DFT results

Crystal	Space group	System	Theory	Remark	Result
ordered Ge0.75Si0.25	No. 115	+4.5% shear strain between [100] and [001]	GGA-PBEsol	without LO-TO splitting	highest Γ-point phonon frequency 401 1/cm
MoSeTe	No. 164	-	PBE+D3(BJ)	-	lattice constant a 3.386 Å; unit cell dimension c 13.22 Å; density 7.652 g/cc; ⟨dNN⟩ 2.597 Å
CoTiNi2Ge4	No. 6	+2% biaxial strain in the (100) plane	r²SCAN	-	N(E) within ~0.2 eV of EF 0.445 states/eV per atom
tetragonal rutile SnO2	-	+1.5% uniaxial strain along [001]	revPBE	-	strain energy Es 2.210 meV atom⁻¹; tension-positive uniaxial stress 3.542 GPa